compound; symmetry; system; method; remark; result
InHoBa2Te5; Cmc21; -; r2SCAN+rVV10; 4f moments left out; net magnetic moment 0.00 μB/atom
Os4FeMn3; Amm2; -; r2SCAN meta-GGA; -; formation energy -0.03 eV/atom
K2MgSnO4; Pc; -; HSE06 hybrid DFT; -; theoretical band gap 4.36 eV
(01-12) Al3FeO6 surface; R3; -; r2SCAN meta-GGA; -; surface energy 1.71 J/m2
SmZr2N3; P63mc; -; r2SCAN meta-GGA; -; "density 7.86 g/cm³; energy above competing phases 35 meV/atom; states at Fermi level 0.15 per eV per atom"
Na2Tl5Ag3Mg2Hg2S14; P21; -; r2SCAN meta-GGA; -; bulk modulus 48 GPa
MoNb15Ni8O48; P1; -; r2SCAN+U; -; volume 11.2 Å³/atom
(101) InAsS4 surface; I-4; -; r2SCAN+rVV10; may be polar; surface energy 0.46 J/m2
InCuSeS; I212121; -; r2SCAN meta-GGA; -; "shear modulus 25 GPa; Young's modulus 67 GPa"
BaGaThTaN3; Cmcm; -; r2SCAN meta-GGA; -; formation energy -1.39 eV/atom
Au2Pd2Ni; I4/mmm; -; r2SCAN+rVV10; -; volume 14.9 Å³/atom
WB2O6; P21212; -; r2SCAN+U+rVV10; -; "shear modulus 28 GPa; Young's modulus 70 GPa"
CuLiI2; I-42d; Te_I; the study of a defect in DD-RSH-CAM (with r2SCAN's lattice and size correction); -; "defect's donor level by DD-RSH-CAM, below the conduction-band bottom 4.09 eV; defect's acceptor level by DD-RSH-CAM, above the valence-band top 2.04 eV; defect's deepest level by DD-RSH-CAM, from the nearer band edge 2.04 eV"
YLiTe2; R-3m; -; r2SCAN meta-GGA; -; formation energy -1.54 eV/atom
cubic WNaO3; -; -; DFT (PBEsol); -; "density 7.27 g/cm³; energy above competing phases -6 meV/atom; states at Fermi level 0.19 per eV per atom"
CaMn2O4; P-6; -; r2SCAN+U; -; "shear modulus 54 GPa; Young's modulus 140 GPa"